Calculated properties

crystal, symmetry, theory, cell volume per atom [Å^3/atom]
Ru₂Ir, "P6₃/mmc, no. 194", r²SCAN, 14
Zr3GaN, Cmcm, PET-OMat-S (machine-learned potential), 17